formula  case  theory  remark  log10(k/s⁻¹) from the adsorbed state at 400 °C  log10(k/s⁻¹) from the adsorbed state at 600 °C  log10(k/s⁻¹) from the adsorbed state at 800 °C  log10(k/s⁻¹) from the adsorbed state at 1000 °C
Si(001)-(2×1) with all other surface sites capped by Cl  reaction GeH3C4H9(g) → GeH2C4H9* + H* (dissociative adsorption) at the two atoms of one dimer (bare Si and bare Si), cell cross-section 2.36 nm² parallel to the surface  transition-state theory on rev-vdW-DF2//r²SCAN+rVV10  r2SCAN+rVV10 missed its lab check on barriers  10.9  11.3  11.6  11.9